Cr3TcRu5Ge3 in P3m1, trigonal by DFT (PBEsol) -> mass density 10.34 g/cm3, D(E_F) 0.62 per eV per atom
LiBiZrF8 in I-4, tetragonal by DFT (r2SCAN) -> mass density 5.22 g/cm3, energy above the convex hull of competing phases 22 meV/atom, cohesion energy 4.84 eV atom⁻¹